monoclinic hafnium oxide, W at the Hf position complexed with Al at the Hf position, charge -1, spin 1, about C1 symmetry, nucleus: W with 7 O at 2.04 to 2.20 Å, part of the defect and with the most spin by r²SCAN on HSE06 geometries -> site spin magnetisation (Voronoi-cell integration) 1.474 electrons